Relaxed structures from a DFT study of these cases:
- bulk wurtzite Al0.67Sc0.33N; ordered alloy with zigzag chains of the rarer cation, stress-free
- bulk fcc Pt; stress-free
- bulk rock-salt NbN; stress-free
- a shorted capacitor of wurtzite Al0.67Sc0.33N (0001) on Pt(111) and under Nb-ended NbN(111); 8 cation planes thick, ordered alloy with zigzag chains of the rarer cation, fcc Pt and rock-salt NbN strained to fit the film, abrupt single-domain model

They can include metastable forms, forms that only their symmetry keeps from distorting, and reference structures, such as a clean host or a free molecule. Many lattices were held, and may come from another functional. Learned potentials proposed many of the starting structures, and made any amorphous part.

A periodic stack of film and electrode (16 Al, 33 N, 12 Nb, 20 Pt and 8 Sc atoms), relaxed in r2SCAN+rVV10 with its third lattice vector free:
89
Lattice="5.6364 0 0 -2.8182 4.9051 0 -0.7108 1.1987 40.3848" pbc="T T T"
Al 2.841 1.657 0.003
Al 0.023 3.215 0.005
N 2.925 1.774 1.896
N 0.107 3.101 1.897
N 2.688 4.89 2.047
Sc -0.865 4.89 2.303
Al -0.931 1.656 2.44
Al 1.887 3.218 2.44
N -1.006 1.764 4.332
N 1.813 3.114 4.332
N -0.778 4.892 4.542
Sc 2.771 4.891 4.775
Al 2.852 1.669 4.884
Al 0.033 3.209 4.882
N 2.931 1.772 6.78
N 0.113 3.104 6.776
N 2.694 4.891 7.002
Sc -0.847 4.889 7.204
Al -0.93 1.67 7.343
Al 1.885 3.207 7.343
N -1.005 1.773 9.235
N 1.808 3.105 9.235
N -0.769 4.889 9.436
Sc 2.777 4.89 9.654
Al 2.854 1.665 9.785
Al 0.035 3.212 9.8
N 2.93 1.767 11.668
N 0.111 3.113 11.698
N 2.699 4.893 11.895
Sc -0.85 4.902 12.125
Al -0.939 1.665 12.237
Al 1.9 3.206 12.238
N 4.608 1.769 14.123
N 1.829 3.092 14.123
N -0.764 4.899 14.386
Al 0.047 3.189 14.647
Sc 2.754 4.892 14.575
Al 2.861 1.68 14.747
N 0.147 3.046 16.501
N 2.954 1.767 16.705
N 2.693 4.869 16.765
Sc -0.84 4.817 16.884
Al -0.857 1.66 17.178
Al 1.854 3.225 17.182
Nb -2.809 4.881 19.242
Nb 2.86 1.599 19.264
Nb 0.029 3.249 19.535
N 0.998 1.501 20.505
N 3.674 3.217 20.48
N 1.091 5.069 20.532
Nb 1.822 3.274 21.578
Nb -0.838 4.788 21.588
Nb -0.845 1.763 21.844
N 2.802 1.612 22.908
N -2.743 4.876 22.889
N 0.216 3.478 23.001
Nb -1.708 3.205 24.047
Nb 0.936 1.681 24.106
Nb 1.09 5.013 24.328
N -0.902 4.873 25.291
N 2.107 3.332 25.369
N -0.966 1.824 25.542
Nb 0.196 3.339 26.445
Nb 2.679 1.641 26.506
Nb -2.695 5.166 26.464
Pt -0.789 4.481 28.601
Pt 0.686 1.936 28.657
Pt 1.975 4.369 28.676
Pt 3.575 2.024 28.798
Pt 2.096 1.178 31.003
Pt 4.929 1.16 31.021
Pt 0.652 3.618 31.006
Pt 3.49 3.65 30.994
Pt 2.08 2.807 33.248
Pt -0.751 2.807 33.273
Pt 0.674 5.249 33.25
Pt -2.129 5.265 33.26
Pt 3.424 1.966 35.466
Pt 0.694 2.05 35.489
Pt 2.131 4.398 35.464
Pt -0.736 4.453 35.536
Pt 4.893 1.164 37.494
Pt 3.583 3.492 37.811
Pt 0.764 3.747 37.814
Pt 1.919 1.16 37.907
N 3.875 3.027 39.837
N 1.057 4.242 39.836
N -1.422 6.087 40.08
Sc 2.072 6.087 40.125

A periodic stack of film and electrode (16 Al, 33 N, 12 Nb, 20 Pt and 8 Sc atoms), relaxed in r2SCAN+rVV10 with its third lattice vector free:
89
Lattice="5.6364 0 0 -2.8182 4.9051 0 -0.9498 -1.386 40.9309" pbc="T T T"
N 2.934 1.71 1.784
N 0.116 3.053 1.756
N 2.711 4.835 2.007
Sc 1.98 -0.075 2.347
Al -0.921 1.617 2.402
Al 1.889 3.152 2.402
N -1.008 1.721 4.276
N 1.807 3.048 4.275
N 2.052 -0.07 4.476
Sc -0.047 -0.069 4.807
Al 2.854 1.615 4.903
Al 0.036 3.152 4.908
N 2.929 1.715 6.774
N 0.11 3.053 6.778
N -0.125 -0.069 6.95
Sc 1.964 -0.068 7.312
Al -0.93 1.61 7.393
Al 1.889 3.157 7.393
N -1.006 1.71 9.265
N 1.813 3.055 9.265
N 2.044 -0.069 9.456
Sc -0.047 -0.07 9.814
Al 2.853 1.614 9.884
Al 0.035 3.151 9.883
N 2.932 1.716 11.756
N 0.114 3.047 11.755
N -0.127 -0.071 11.952
Sc 1.972 -0.071 12.283
Al -0.931 1.614 12.383
Al 1.887 3.15 12.384
N -1.006 1.714 14.258
N 1.813 3.047 14.26
N 2.056 -0.072 14.406
Sc -0.028 -0.07 14.772
Al 2.851 1.597 14.874
Al 0.031 3.162 14.874
N 2.918 1.695 16.755
N 0.101 3.063 16.756
N -0.134 -0.07 16.897
Sc 1.954 -0.076 17.413
Al -0.932 1.596 17.379
Al 1.891 3.166 17.367
Pt 0.311 0.014 19.798
Pt 3.146 0.015 19.849
Pt -1.107 2.448 19.768
Pt 1.717 2.478 19.786
Pt 0.303 1.632 22.084
Pt 3.127 1.644 22.101
Pt -1.108 4.092 22.087
Pt 1.726 4.081 22.114
Pt -1.076 0.824 24.338
Pt 1.733 0.826 24.338
Pt -2.504 3.273 24.331
Pt 0.311 3.28 24.316
Pt 0.343 -0.019 26.576
Pt 3.18 0.026 26.576
Pt -1.098 2.481 26.56
Pt 1.721 2.462 26.571
Pt 0.236 1.587 28.785
Pt 1.848 -0.753 28.885
Pt 3.123 1.681 28.927
Pt 4.612 -0.872 28.969
Nb 3.676 0.318 31.143
Nb 1.155 1.981 31.071
Nb -1.937 3.411 31.099
N -0.826 1.917 32.043
N 1.74 0.273 32.217
N 1.939 3.559 32.314
Nb -0.004 3.561 33.271
Nb -0.141 0.376 33.391
Nb 2.945 1.826 33.464
N -1.861 3.595 34.579
N 3.697 0.127 34.73
N 0.965 1.846 34.657
Nb -1.033 1.924 35.862
Nb 1.992 3.422 35.925
Nb 1.833 0.106 36.024
N -0.065 0.232 37.061
N 0.091 3.451 37.097
N 2.758 1.756 37.151
Nb 3.824 0.188 38.206
Nb 0.846 1.836 38.204
Nb -1.925 3.365 38.15
N 3.668 0.32 40.234
N 0.88 1.658 40.233
N -1.71 3.461 40.405
Al 1.895 0.198 40.85
Al -0.923 1.795 40.8
Sc 1.864 3.451 40.776
